compound & symmetry & system & functional & remark & electron band mass [m0] \\
\hline
Cd5SeTe4 & I-4 & +4.5% uniaxial strain along [110] & DFT (PBEsol) & - & 0.05 \\
MgSn5O6 & P4mm & -0.8% biaxial strain in the (001) plane & PBE+D3(BJ) & - & 0.35 \\
Sn$_2$PbCaO$_6$ & Amm2 & at 2 GPa & DFT (PBE) & - & 0.53 \\
NbAlLu$_4$O$_{10}$ & Cc & +3% biaxial strain in the (001) plane & r²SCAN+D3(BJ) & - & 0.69 \\
PbBaCs$_2$Cl$_6$ & P4/mmm & - & PBE+D3 & - & 0.38 \\
ordered BiSbS$_{1.5}$Te$_{1.5}$ & R3m & +2% biaxial strain in the (001) plane & r²SCAN+D3(BJ) & - & 0.26 \\
Ga$_2$InLuO$_6$ & P$\bar{3}$m1 & on the lattice of ScInGa2O6 & DFT (PBEsol) & - & 0.29 \\
ordered Si$_{0.5}$Ge$_{0.5}$ & P2$_1$/m & - & DFT-LDA & - & 0.25 \\
ordered W$_{0.25}$Mo$_{0.75}$S$_2$ & P$\bar{6}$m2 & +2% biaxial strain in the (0001) plane & PBE+D3(BJ) & - & 0.62 \\
ordered AlAs$_{0.5}$Sb$_{0.5}$ & R3m & - & DFT-LDA & - & 0.10 \\
ordered MgS$_{0.6}$Se$_{0.2}$Te$_{0.2}$ & R3m & - & DFT (PBEsol) & - & 0.22 \\
Sn$_5$PbBa$_4$O$_{15}$ & P4/mmm & - & DFT (PBE) & - & 0.17 \\
ordered Na$_{0.5}$Li$_{0.5}$YS$_2$ & Cm & - & DFT (r2SCAN) & - & 0.51 \\
Cu2ClI & P3m1 & - & PBE+D3(BJ) & - & 0.21 \\
CHfSiO6 & P1 & +3% biaxial strain in the (100) plane & DFT (PBEsol) & doubtful & 2.14 \\
SiWO5 & Pm & +0.5% biaxial strain in the (001) plane & DFT (PBE) & doubtful & 2.58 \\